Q: What does r2SCAN+rVV10 give for N (one atom) on suspended graphene with a 21.8° tilt boundary of pentagons and heptagons (remark: r2SCAN+rVV10 missed the one such barrier measured; bonds of the sheet break open)?
A: The E<sub>TS</sub> for permeation (relative to the free atom) is -1.06 eV, the relative energy at the transition state for passing through the sheet (reference ½ N<sub>2</sub>) is 3.71 eV and the penetration TS energy referenced to an adatom on the defect-free sheet is -0.61 eV.

Task: estimate the rev-vdW-DF2 on r2SCAN+rVV10 geometries result for one zirconium atom on free-standing monolayer 1H-WS<sub>2</sub> with oxygen in place of one sulfur of the upper face (remark: the same calculation in r2SCAN+rVV10 missed its lab check).
Answer: energy at the penetration transition state, referenced to the free atom 0.12 eV and energy of the penetration transition state referenced to the adatom on the pristine sheet 2.62 eV

Task: estimate the rev-vdW-DF2 on r2SCAN+rVV10 geometries result for one F atom on free-standing monolayer 1H-WS2 with one S vacancy in the upper face (remark: r2SCAN+rVV10 missed the one such barrier measured; bonds of the sheet break open; partly strain, at r2SCAN+rVV10's lattice constant).
Answer: E<sub>TS</sub> for permeation (relative to the free atom) 1.62 eV, relative energy at the transition state for passing through the sheet (reference ½ F<sub>2</sub>) 2.80 eV and penetration TS energy referenced to an adatom on the defect-free sheet 3.30 eV

Task: estimate the HSE06-D3(BJ) on r2SCAN+rVV10 geometries result for one Br guest atom on suspended monolayer graphene with a V<sub>2</sub> vacancy in which the 4 rim carbons are replaced by O (remark: r2SCAN+rVV10 missed the one such barrier measured; bonds of the sheet break open; partly strain, at r2SCAN+rVV10's lattice constant).
Answer: E<sub>TS</sub> for permeation (relative to the free atom) 2.04 eV, relative energy at the transition state for passing through the sheet (reference ½ Br<sub>2</sub>) 3.19 eV and penetration TS energy referenced to an adatom on the defect-free sheet 2.62 eV

Task: estimate the rev-vdW-DF2 on r2SCAN+rVV10 geometries result for one Hf adatom on free-standing monolayer 1H-MoS<sub>2</sub> with one Mo replaced by Re (remark: the same calculation in r2SCAN+rVV10 missed its lab check).
Answer: energy at the penetration transition state, referenced to the free atom -2.05 eV and energy of the penetration transition state referenced to the adatom on the pristine sheet 0.57 eV

Q: What does rev-vdW-DF2 on r2SCAN+rVV10 geometries give for single Sc atom on freestanding 1T-PtSe<sub>2</sub> monolayer with two Se vacancies at nearest sites on opposite faces (remark: the same calculation in r2SCAN+rVV10 missed its lab check; may not be converged)?
A: The energy at the penetration transition state, referenced to the free atom is -5.89 eV and the energy of the penetration transition state referenced to the adatom on the pristine sheet is -1.66 eV.